With DFT-LDA, we obtain for the cobalt nickel silicide Co3Ni2Si10 (C2/m, no. 12) an enthalpy of formation of -0.59 eV atom⁻¹.

Calculations on the bismuth aluminum oxide BiAlO3 (R-3c, no. 167) with PW91 yield an enthalpy of formation of -2.12 eV atom⁻¹.

With DFT-LDA, we obtain for alpha-lead(II) oxide (P4/nmm, no. 129) (remark: doubtful: it includes the strain energy of another functional's geometry) an enthalpy of formation of -1.27 eV atom⁻¹. Experimentally, it has a formation enthalpy of -219 kJ/mol (α, tetragonal).

Calculations on GaAlNP (Pm, no. 6) with r2SCAN+D3(BJ) (remark: doubtful: it includes the strain energy of another functional's geometry) yield an enthalpy of formation of -0.59 eV atom⁻¹.

Calculations on intermetallic FeIrNi2 (Pmm2, no. 25) with MACE-MPA-0 (machine-learned potential) yield an enthalpy of formation of -0.06 eV atom⁻¹.

With DFT-LDA, we obtain for NaInSi2O6 (C2/c) (remark: doubtful: it includes the strain energy of another functional's geometry) an enthalpy of formation of -2.73 eV atom⁻¹.

With DFT (PBE), we obtain for the zirconium hafnium oxide ZrHfO4 (P-4m2, no. 115) (remark: doubtful: it includes the strain energy of another functional's geometry) an enthalpy of formation of -3.40 eV atom⁻¹.

With RPBE, we obtain for intermetallic Pd3Au2CuSn6 (P-3m1, no. 164) (remark: doubtful: it includes the strain energy of another functional's geometry) an enthalpy of formation of -0.30 eV atom⁻¹.